DFT-PBEsol run on diffusion of the pair of substitutional Al and a vacancy on Ta sites along the (10-11) twin boundary in WC-type TaN (remark: not checked against measurements) finished: E_m along [12̄10] = 2.76 eV, E_m along [101̄2̄] = 4.01 eV
DFT-PBEsol run on β-Si3N4(0001) with 6.0 NH2 and 6.0 NH per nm², band of the rock of NH2 bonded to Si (the higher in wavenumber of 2 such; 2 modes per cell) at the reacting site after the step N-H* + MoCl5 → N-MoCl4* + HCl, 1.5 nm² cell (remark: not checked against measurements; other bonds also changed, which the equation doesn't show; the product may have lower forms) finished: absolute IR intensity A per cell (E-field perpendicular to the surface) = 9.2 km/mol
transition-state theory on rev-vdW-DF2//r2SCAN+rVV10 run on monoclinic ZrO₂(1̄11) surface, hydroxylated to 2.3 terminal OH nm⁻² and 2.3 bridging OH nm⁻², with 2.3 H₂O nm⁻², reaction O-H* + AlMe2(OiPr) → O-AlMe(OiPr)* + CH4 (first ligand exchange), surface supercell of 1.33 nm² (remark: r2SCAN+rVV10 missed its lab check on barriers; other bonds change too) finished: lg(k/s⁻¹), adsorbed state → TS, at 100 °C = 6.2, lg(k/s⁻¹), adsorbed state → TS, at 200 °C = 7.6, lg(k/s⁻¹), adsorbed state → TS, at 300 °C = 8.6, lg(k/s⁻¹), adsorbed state → TS, at 400 °C = 9.2
DFT-HSE06 run on 4H-carborundum, Mg–vacancy defect pair (Mg_Si–Vac_Si), kk configuration on Si sites, total magnetic moment 0 μ_B for q = 0 and 1 μ_B for q = -1, metastable configuration for q = 0 (remark: the same atoms are lower as another defect; may be a broken-symmetry spin state; from an extrapolated curve; such barriers missed their lab check, and real ones can be far lower) finished: classical thermal barrier for hole capture from the 1D configuration-coordinate model, starting charge state -1 = 0.14 eV
HSE06 on r2SCAN+rVV10 geometries run on HfO₂:La (monoclinic P21/c, 12.5 cat.% La, compensating V_O at 3.12% of O sites, dopants sequentially filling adjacent cation planes ⊥ polar-phase c axis), no applied stress or strain, modeled with a Hf₂₈La₄O₆₂ cell (remark: not checked against measurements) finished: calculated bandgap energy (counting any defect levels) = 5.7 eV
PBEsol on r2SCAN geometries run on hexagonal MoP (molybdenum monophosphide) (space group P6̄m2), Re diffusing by the vacancy mechanism, Mo-site substitutional–vacancy pair, vacancy also on the Mo site (remark: the same calculation in r2SCAN missed its lab check) finished: E_a for diffusion at constant c_v = 3.99 eV
DFT-r2SCAN run on La at an Ru site in a-Ru₅₀Zr₅₀, mean of the per-site values (remark: a learned potential made the glass) finished: Bader charge of La = 0.62 e, Bader region volume of the La atom = 21.5 Å³, local moment on the La atom = 0 μ_B, shortest La–X distance (X = any atom) = 2.50 angstrom
HSE06 on r2SCAN geometries run on In-Zn-O in the amorphous phase (In:Zn at. ratio 1:1), O atom (bonded to 2 In and 2 Zn at 1.90 to 2.19 Å), pristine, quenched model 5 (remark: such values missed their lab check; a learned potential made the glass) finished: C_Q(¹⁷O) = 1.86 MHz
RPBE on r2SCAN geometries run on tetragonal IrO₂ (iridium(IV) oxide) (space group P4₂/mnm), interstitial Mn (Mnᵢ) diffusion (remark: not checked against measurements) finished: E_m along [001] = 0.25 eV, barrier to long-range 3D migration = 1.68 eV, formation energy of the highest transition state for Mn migration, referenced to bulk Mn = 1.72 eV
HSE06 + one-dimensional multiphonon theory run on tetragonal SrTiO3 (space group I4/mcm), vanadium (V, which isn't a vacancy) on Ti's site, net spin 0 μB at charge +1 and 1 μB at charge 0 (remark: the carrier changes its orbital on the way; depends on the cell's size; may include a distortion of the host itself; such values missed their lab check badly, and real capture can be far faster) finished: σ_p(T = 300 K) for direct multiphonon capture of a hole at a defect of charge 0 = 4.9e-18 cm², σ_p(T = 150 K) for direct multiphonon capture of a hole at a defect of charge 0 = 2.9e-18 cm², σ_p(T = 450 K) for direct multiphonon capture of a hole at a defect of charge 0 = 9e-18 cm², C_p (300 K, direct multiphonon capture, defect charge q = 0 before capture) = 3.2e-11 cm³/s, E_a of the hole-capture cross-section σ_p(T) around 300 K (initial charge state q = 0) = 0.03 eV
RPBE ΔSCF on r2SCAN+rVV10 geometries run on bare (001) surface of C54-TiSi₂, Cl atom (bonded to Ti of the surface; one of 2 alike) of reacted SOCl2 (split into S (on Si and Ti), O (on Si and Ti) and 2 × Cl (on Ti)), adsorption density 0.64 nm⁻² (remark: its lab check passed, but had no case like this; the thin slab distorts; the surface is metastable, as it has a lower form; other products may be lower) finished: Cl 2p3/2 core-level binding energy (CLBE, Fermi-level reference, aligned to one measured peak) = 197.97 eV
r2SCAN with HSE06 band edges run on rhombohedral barium titanium oxide, Sb on the Ba site (remark: the host's gap is unsure) finished: (+3/+1) charge transition level above the VBM = 0.92 eV, (+3/+1) charge transition level below the CBM = 3.04 eV
DD-PBE0 on HSE06 geometries run on α-quartz silicon(IV) oxide, Bi on the Si site, charge 0, spin 1/2, about C1 symmetry, nucleus: O with 1 Si at 1.60 Å and 1 Bi at 2.02 Å, 3.15 Å from the atom with the most spin finished: ¹⁷O isotropic hyperfine coupling constant = -58.9 MHz, uniaxial hyperfine constant b of the oxygen-17 nucleus (A∥ = a + 2b) = -11.2 MHz, C_Q(¹⁷O) = -6.20 MHz, Voronoi atomic spin population ρ = 0.059 electrons
r2SCAN molecular dynamics run on (110)-oriented aluminum with 4.4 × 10¹⁴ chlorine atoms/cm² added to its bare surface, recoil ejection of Cl from the surface, outward normal impulse on an outermost chlorine atom bound to 1 surface aluminum atom, recoil energy 4.973 eV, one trajectory in a 0.90 nm² simulation cell at 0 K finished: out-of-plane kinetic energy of the chlorine atom at 116.24 fs = 0.70 eV
CCSD(T)//PBE0-D3(BJ) run on the gas-phase reaction Mn(CO)4 → Mn(CO)3 + CO (remark: a ground state's spin is unsure; a large T1 diagnostic; the program warned about an electronic state) finished: DH_298 (bond dissociation enthalpy) = 857.3 kJ/mol
HSE06-D3(BJ)//r2SCAN+rVV10 run on bare anatase TiO₂(101) surface, reaction Ti(CH3COO)* + CH3COOH(g) → Ti(CH3COO)2* + H* (on O) at a top Ti atom (originally bonded to 5 O), cell area 1.55 nm² (remark: not checked against measurements; a state may be metastable) finished: ΔE of ligand uptake = -1.08 eV